First-principles data

formula & symmetry & system & functional & remark & result \\
\hline
pristine ruthenium (0001) substrate & - & C atom (in CH3Cl2Si; bonded to 3 H and Si) of reacted SiMeCl3 (split into CH3Cl2Si (on Ru) and Cl (on Ru)), coverage 0.99 per nm² & r²SCAN+rVV10 & other products may be lower & bonded C–H distance 1.09 Å; bonded C–Si distance 1.86 Å; height along the surface normal, measured from the adsorbate-free slab's topmost heavy atom 3.8 Å \\
a shorted capacitor of tetragonal (P4mm) BaTiO3 (001) between V(001) electrodes & - & 16 cation planes thick, ending in TiO2 below and BaO above, bcc V strained to fit the film, abrupt single-domain model, polarized away from the top interface, reached by spontaneous reversal from the opposite polarity, planes counted from the interface that the polarization points away from & r²SCAN+rVV10 & not checked against measurements; the electrode is strained by up to 5.9% & avg. cation Bader charge, cation plane no. 7 1.56 e; avg. cation Bader charge, cation plane no. 8 2.28 e; avg. cation Bader charge, cation plane no. 9 1.56 e; avg. cation Bader charge, cation plane no. 10 2.28 e; avg. cation Bader charge, cation plane no. 11 1.56 e; avg. cation Bader charge, cation plane no. 12 2.28 e \\
amorphous mixed oxide of indium, gallium and zinc in the atomic proportions 2:1:1 & - & O atom (bonded to 2 In and 1 Zn; 3.54 Å from the defect) at interstitial H (charge +1; as a hydroxyl; nearest metals Ga at 2.5 Å, Zn at 2.6 Å, In at 2.7 Å, Zn at 2.8 Å and In at 3.0 Å) & r²SCAN & such values missed their lab check; a learned potential made the glass; includes a lasting rearrangement of the glass & ¹⁷O quadrupole coupling constant (C_Q) 3.24 MHz; electric field gradient asymmetry parameter 0.53 \\
cubic ruthenium aluminide (RuAl) & Pm-3m & under a constant hydrostatic pressure of 4 GPa, in tension along [100], other stresses relaxed, stress and strain counted from the hydrostatic state & GGA-PBEsol & not checked against measurements & ideal strength in tension (first peak of the true stress vs. strain curve) 24.8 GPa; nominal tensile strain at the stress maximum 15 % \\